First-principles data

Ta4Ir5 in I4/mmm, #139 by r2SCAN meta-GGA -> heat of formation -0.6 eV atom⁻¹
Sc4TiCo5 in P4/mmm, #123 by r2SCAN meta-GGA -> color coordinate L* 75, redness (a*) -2, b* -3, CIELAB chroma 4
Li2CuCoF6 in P21/c, #14 by r²SCAN+U -> average Bader charge of Li 0.92 e, average Bader charge of Cu 1.40 e, average Bader charge of Co 1.55 e, average Bader charge of F -0.80 e
ScTi5Ru6 in Immm, #71 by r2SCAN meta-GGA -> heat of formation -0.8 eV atom⁻¹
Nb5Rh4Ir in P4/mmm, #123 by r2SCAN meta-GGA -> total DOS at the Fermi energy calculated with SOC 0.80 per eV per atom, cohesive energy with SOC 6.40 eV atom⁻¹
TaRhIrPd in Pmmm, #47 by r2SCAN meta-GGA -> shear modulus 143 GPa, Young's modulus 368 GPa, Poisson's coefficient ν 0.29, crystal density 16.3 g cm⁻³, bulk modulus under hydrostatic loading 286 GPa, universal anisotropy 0.33
VO3H in P21/m by r²SCAN + SOC -> valence-band spin splitting 0.00 meV, linear-in-k valence-band spin-splitting parameter 0.00 eV Å, conduction-band spin splitting Δc 0.00 meV, spin-splitting coefficient α for conduction electrons 0.00 eV Å
EuPdSb in Pnma, #62 by r2SCAN meta-GGA -> modulus of the Eu atomic spin moment with SO coupling 6.72 μ_B
La3Ir7Cu2 in R-3m by r2SCAN meta-GGA -> intraband plasma frequency 2.48 eV, root mean square (RMS) electron velocity on the Fermi surface 2.72 ×10⁵ m/s, ρ0λ product 23.7 ×10⁻¹⁶ Ω m², min. plasma freq. 2.08 eV, max. plasma freq. 2.66 eV, ρλ along the most favorable axis 21.5 ×10⁻¹⁶ Ω m²
Zn2MnPd2O8 in C2/m, #12 by r²SCAN + SOC -> magnetocrystalline anisotropy coefficient 0.053 MJ/m³, magnetic anisotropy ΔE 0.047 meV per magnetic atom
LuMo6Se8 Chevrel phase by r2SCAN meta-GGA -> real part of the relative permittivity at 633 nm 24, optical dielectric constant (imaginary part, 633 nm) 11
LiMgPdSn-type TiFeCoSn by r2SCAN meta-GGA -> real part of the relative permittivity at 633 nm 12, optical dielectric constant (imaginary part, 633 nm) 18